DFT results

- CuAl2-type Ta₂Ni, (100) face, 9.2 Å film: r2SCAN average DOS within approximately ±0.2 eV of the Fermi level 1.002 states/eV per atom
- RhTeS₂ (R3̄m), (112̄0) face, 5.3 Å film: GAM average DOS within approximately ±0.2 eV of the Fermi level 0.616 states/eV per atom
- AgSnBi (I4mm), (110) face, 11.9 Å film: r2SCAN+D3(BJ)-ATM average DOS within approximately ±0.2 eV of the Fermi level 0.368 states/eV per atom
- V5S4 (I4/m): HSE06 average DOS within approximately ±0.2 eV of the Fermi level 0.394 states/eV per atom